DFT (PBE) gives IrNi3Si4 [Pm] (+2% biaxial strain in the (100) plane, other dimensions held) (remark: doubtful) an energy relative to the unstrained cell of 10.95 meV/atom.

SevenNet-0 (machine-learned potential) gives cubic CaMgFeH$_{6}$ [F-43m] (+1.5% biaxial strain in the (110) plane) an energy relative to the unstrained cell of -0.721 meV/atom and a mean in-plane stress, positive in tension of 0.801 GPa.

SevenNet-l3i5 (machine-learned potential) gives monoclinic NaLiTiCoO$_{4}$ [Cm] (+4.5% shear strain between [001] and [010]) an energy relative to the unstrained cell of 2.800 meV/atom and a shear stress of 2.047 GPa.

PET-OMat-S+D3(BJ) (machine-learned potential) gives CaMgSi [Pnma] (+1.6% uniaxial strain along [001]) an energy relative to the unstrained cell of 1.427 meV/atom and a uniaxial stress, positive in tension of 1.281 GPa.

DFT (PBEsol) predicts that wurtzite zinc oxide (-0.8% biaxial strain in the (0001) plane) has an energy relative to the unstrained cell of 1.027 meV/atom and a mean in-plane stress, positive in tension of -1.742 GPa.

DFT (PBEsol) predicts that hexagonal mercury sulfide (HgS) [P6$_{3}$mc] (+2.25% shear strain between [11-20] and [1-100]) has an energy relative to the unstrained cell of 0.540 meV/atom and a shear stress of 0.312 GPa.

PET-OMAD-S (machine-learned potential) predicts that orthorhombic Hf$_{3}$ZrO$_{8}$ [Amm2] (-2.4% uniaxial strain along [010]) has an energy relative to the unstrained cell of 5.055 meV/atom and a uniaxial stress, positive in tension of -6.234 GPa.

PET-OMAD-S (machine-learned potential) gives Cu2Ni3Sn2 [Cm] (+2.4% biaxial strain in the (100) plane, other dimensions held) an energy relative to the unstrained cell of 14.44 meV/atom and a mean in-plane stress, positive in tension of 6.182 GPa.

PET-MAD-S 1.6 (machine-learned potential) predicts that rhombohedral Ta$_{3}$WC$_{4}$ [R-3m] (-2% uniaxial strain along [0001]) has an energy relative to the unstrained cell of 3.732 meV/atom and a uniaxial stress, positive in tension of -5.505 GPa.

DFT (PBEsol) predicts that orthorhombic SrCaTi$_{2}$O$_{6}$ [Cmcm] (-2.25% biaxial strain in the (010) plane) has an energy relative to the unstrained cell of 11.13 meV/atom and a mean in-plane stress, positive in tension of -6.590 GPa.

DFT-LDA gives PbTiO3 [P4mm] (+3.6% biaxial strain in the (100) plane) an energy relative to the unstrained cell of 16.39 meV/atom and a mean in-plane stress, positive in tension of 5.736 GPa.

MACE-MPA-0 (machine-learned potential) predicts that trigonal Cd$_{3}$S$_{2}$Se [P3m1] (+2% uniaxial strain along [0001], other dimensions held) has an energy relative to the unstrained cell of 2.552 meV/atom and a uniaxial stress, positive in tension of 1.483 GPa.